Calculated properties

At the GGA-PBEsol level, Ag_As (q = 0) (4-fold site) in Ag4As3Ba2Bi [P-4m2] (30-site supercell) shows a density of states within about 0.4 eV of the Fermi energy of 0.278 states/eV per atom.
According to r²SCAN, BiNa2O6Ta [R3] has a lattice parameter a of 5.572 Å and a c-axis length of 13.82 Å.
According to HSEsol+SOC, the CuHfInPt (110) surface [F-43m] (film 4.6 angstroms in thickness) has a calculated energy gap of 0.00 eV.
According to GGA-PBEsol, MnFe5PtCo [Amm2] has a net spin moment of 2.24 μB/atom.
According to GGA-PBEsol, the (311) surface of RuRh3 [Pm-3m] (9.1 Å film) has a work function φ of 4.91 eV.
According to r²SCAN, V_Si (q = 0) in HfMoSi [Pnma] (24-site supercell) has a density of states within about 0.4 eV of the Fermi energy of 0.474 states/eV per atom.
According to r2SCAN0, Te substituting for Se (site 1 of 2) in SeS2 [P1] (1 in 12) has a calculated maximum gap around the Fermi energy of 2.984 eV and a calculated HOMO-LUMO gap of 2.984 eV.
At the optB88-vdW level, AlBa2Ga [R3m] shows a density of states within about 0.4 eV of the Fermi energy of 0.844 states/eV per atom.